DFT results

| crystal | symmetry | case | functional | remark | surface energy [J/m2] |
|---|---|---|---|---|---|
| Ga<sub>4</sub>Si<sub>3</sub>O<sub>12</sub> (101) | I-42d | - | r2SCAN | may be polar | 1.42 |
| SrMo<sub>2</sub>O<sub>7</sub> (110) | C2/c | - | r2SCAN | - | 0.15 |
| InAlS3 | P61 | (10-11) surface | r2SCAN | - | 0.49 |
| ordered GaSb<sub>0.75</sub>As<sub>0.25</sub> (102) | I-42m | - | r2SCAN | - | 0.58 |
| Cs4PrDy2BiS8 | C2/m | (10-1) surface | r2SCAN | - | 0.73 |
| pyrite-type SnO2 | Pa-3 | (201) surface | r2SCAN+rVV10 | - | 1.75 |
| CaTa<sub>2</sub>O<sub>6</sub> (311) | Pbcn | - | r2SCAN | - | 1.08 |
| B20 CoSi (210) | - | non-spin-polarized | r2SCAN | - | 2.25 |
| Be4Si3P2Se3 | P-4m2 | (001) surface | r2SCAN | may be polar | 2.44 |
| ordered Sc<sub>0.125</sub>Ga<sub>0.875</sub>N (010) | Cm | - | r2SCAN | - | 2.53 |
| Ag<sub>2</sub>CdGeTe<sub>4</sub> (001) | I-4 | - | r2SCAN+rVV10 | may be polar | 0.50 |
| OsBeSi | Fdd2 | (113) surface | r2SCAN | may be polar | 2.56 |
| ordered BeSn<sub>0.5</sub>Ge<sub>0.5</sub>P<sub>2</sub> (123) | I-4 | - | r2SCAN | may be polar | 1.12 |
| Ba<sub>4</sub>NiP<sub>2</sub> (100) | I-42d | non-spin-polarized | r2SCAN | - | 0.53 |
| CaNi<sub>2</sub>Si<sub>2</sub> (001) | I4/mmm | non-spin-polarized | r2SCAN | - | 1.41 |
| La<sub>2</sub>Si<sub>2</sub>N<sub>4</sub>S (001) | P2<sub>1</sub> | - | PBEsol | - | 0.98 |